We ran PBEsol ΔSCF on r2SCAN+rVV10 geometries on an Al atom (bonded to 3 I, and to 3 O of the surface) of intact adsorbed AlI3 on hydroxyl-covered (0001) face of alpha-Al2O3 bearing 15.3 bridged OH groups per square nanometre (surface concentration Γ = 0.73 nm⁻²) (remark: its lab check passed, but had no case like this) and found that its binding energy offset of the aluminum 2p3/2 photoemission peak from the substrate's own peak is 1.30 eV.